First-principles data

Sc<sub>3</sub>AlInN<sub>5</sub> in Cm, monoclinic
functional: PET-MAD-S 1.6 (machine-learned potential)
shear modulus (VRH average): 139.9 GPa
modulus of elasticity (Hill average): 341.3 GPa
maximum zone-centre phonon frequency ω<sub>max</sub> of the modelled cell: 678.2 cm⁻¹
mixing enthalpy with respect to C2/m Sc<sub>3</sub>In<sub>2</sub>N<sub>5</sub> and C2/m Sc<sub>3</sub>Al<sub>2</sub>N<sub>5</sub>: 26.31 meV/atom
ν<sub>H</sub>: 0.219
longitudinal sound speed in the polycrystalline material: 8.620 km s⁻¹